First-principles data

With DFT (PBEsol), we obtain for RuNiCuAl2(110) (space group I4mm) (6.3 Å film) an electronic density of states near the Fermi level (within about 0.2 eV) of 0.584 states/eV per atom.